{"formula": "double perovskite Ba2NiOsO6", "xc": "r²SCAN+U", "energy of formation [eV/atom]": -2.2}
{"formula": "CoTeO3", "sg": "Pnma", "xc": "r²SCAN+U+rVV10", "energy of formation [eV/atom]": -1.2}
{"formula": "Rb2SbBr6", "sg": "Fm-3m", "xc": "r²SCAN+rVV10", "energy of formation [eV/atom]": -1.3}
{"formula": "Rb2LiInI6", "sg": "I4", "xc": "r²SCAN+rVV10", "energy of formation [eV/atom]": -1.2}
{"formula": "Cd2V2O7", "sg": "C2/m", "xc": "r²SCAN+U", "energy of formation [eV/atom]": -2.1}
{"formula": "KWF7", "sg": "R3", "xc": "r2SCAN meta-GGA", "energy of formation [eV/atom]": -3.0}
{"formula": "YbMg2Bi2", "sg": "P-3m1", "xc": "r²SCAN+rVV10", "energy of formation [eV/atom]": -0.6}
{"formula": "Cr3F8", "sg": "C2/m", "xc": "r²SCAN+U", "energy of formation [eV/atom]": -2.9}
{"formula": "NaSrTiOsO6", "sg": "C2/m", "xc": "r²SCAN+U", "energy of formation [eV/atom]": -2.5}
{"formula": "Sr2La2MoO8", "sg": "C2/m", "xc": "r2SCAN meta-GGA", "energy of formation [eV/atom]": -3.0}
{"formula": "double perovskite Ba2MgMoO6", "xc": "r²SCAN+U", "energy of formation [eV/atom]": -2.9}
{"formula": "CaMn3O6", "sg": "R-3", "xc": "r2SCAN meta-GGA", "energy of formation [eV/atom]": -2.3}